DFT results

At the HSE06 hybrid DFT level, a neutral vacant La site in La₂Cu₃AuAs₄ (P4̄m2) (40-atom cell, from the pure elements) (remark: doubtful: it includes the strain energy of another functional's geometry) shows a formation energy of 3.7 eV. According to SOGGA, Zr substituting for Nb (4-fold site) in Nb3S (C2) (1 in 24) (remark: doubtful: it includes the strain energy of another functional's geometry) has a substitution energy of -0.4 eV. At the HSE06 hybrid DFT level, Sr₂Ag₄BiSb₃ (C222) shows a density of states within about 0.4 eV of the Fermi level of 0.207 states/eV per atom. According to PET-MAD-S 1.6 (machine-learned potential), the (110) surface of Sc₄SbBi₃ (P2/c) (10.6 Å film) has a surface energy of 0.8 J/m2. At the r2SCAN meta-GGA level, an Ag atom occupying a Mg lattice site (site 3 of 4) in Mg₄Zn₃O₇ (R3m) (8.33% Ag) shows a net spin moment of the cell of 1 μB and a largest spin moment on one atom of 0.416 μB. At the DFT (PBEsol) level, Nb₂Cr₆Sn (Immm) shows a calculated band gap of 0.0 eV. According to PET-OMat-S (machine-learned potential), a Se atom occupying a Te lattice site (site 3 of 3) in ordered HfS₁.₂₅Te₀.₇₅ (Pm) (1 in 6) (remark: doubtful: it includes the strain energy of another functional's geometry) has a substitution energy of -0.8 eV. At the r²SCAN+D4 level, a neutral Zn vacancy (site 2 of 2) in Hg2Zn2Se3Te (R3m) (32-atom cell) (remark: doubtful) shows a net spin moment of the cell of 0.222 μB and a largest spin moment on one atom of 0.063 μB.